crystal & system & functional & remark & Cu 2p3/2 core-level binding energy (CLBE, Fermi-level reference, aligned to one measured peak) [eV] & Cu 2p3/2 core-level shift with respect to the substrate line [eV] \\
\hline
bare Cu(100) & surface Cu atom (bonded to 8 Cu, and to As of the adsorbate; 0.1 Å above the adsorbate-free surface's top heavy atom) beside intact adsorbed AsH3, coverage 0.99 per nm² & RPBE ΔSCF on r2SCAN+rVV10 geometries & its lab check passed, but had no case like this & 932.86 & 0.05 \\